Calculations on BaScSn [P4/nmm] with r2SCAN yield an atomic volume of 34.5 Å3/atom.